DFT results

At the TASK level, C_Si near the SiO$_{2}$/4H-SiC polar-face interfaces (model 3) (1.6 Å into the 4H-SiC from interface 2, the C face, (000-1), of 4H-SiC against SiO2, at a site bonded to 4 C) (remark: one site in one model; includes a wider rearrangement of the stack; the same calculation in HSE06 missed its lab check) shows an effective U for charge state -1 of -0.32 eV.
According to DFT (r2SCAN), C on Hf's site near the interface of monoclinic HfO2(001) on amorphous SiO2 (0.4 Å into the monoclinic HfO2 from interface 2, at a site bonded to 7 O) (remark: one site in one model; includes a wider rearrangement of the stack; the same calculation in HSE06 missed its lab check) has an effective U for charge state 0 of 4.20 eV.
According to HISS, self-trapped holes (a peroxide at charge +2) in amorphous In-Ga-Zn oxide (In:Ga:Zn = 2:3:1) (on atoms within a few Å of an O site at the top of the valence band, originally bonded to Ga at 1.90 Å, Zn at 1.96 Å, In at 2.09 Å) (remark: a learned potential made the glass; not checked against measurements, and a related check on crystals missed; a single hole may be bound too weakly; one site in one model) has a U_eff of -0.92 eV.
At the HISS level, a vacancy on the Ga site near the interface of Al$_{2}$SiO$_{5}$ and GaN (0001) (0.8 Å into the GaN from interface 1, the Ga face, (0001), of GaN against Al2SiO5, at a site bonded to 3 N + 1 O) (remark: one site in one model; a broken-symmetry spin state; the same calculation in HSE06 missed its lab check) shows an effective U for charge state 0 of 0.54 eV and an effective U for charge state -1 of 0.53 eV.